Calculated properties

## bare cubic TaN(100), distorted, surface Ta atom (bonded to 5 N, and to I of the adsorbate; 0.6 Å below the adsorbate-free surface's top heavy atom; one of 2 alike) beside intact adsorbed SiH2I2, coverage 0.65 per nm²
r2SCAN ΔSCF on r2SCAN+rVV10 geometries results
remark: its lab check passed, but had no case like this; the thin slab distorts; the surface is metastable, as it has a lower form; the slab is probably too thin, so it may be 0.4 eV off; at best metastable, as a reacted form is lower
Ta 4f7/2 CLS relative to the substrate component: -0.15 eV
Ta 4f7/2 core-level shift excluding final-state screening, relative to the same line of the substrate: -0.23 eV
screening component of the substrate-referenced tantalum 4f7/2 binding-energy shift: 0.08 eV